At the r2SCAN level, CsRh$_2$Bi$_2$ [I4/mmm, No. 139] shows a mass density of 8.54 g/cm^3, an energy relative to the most stable decomposition products of -37 meV per atom, a cohesive energy of 3.55 eV per atom and a N(E$_F$) of 0.33 per eV per atom.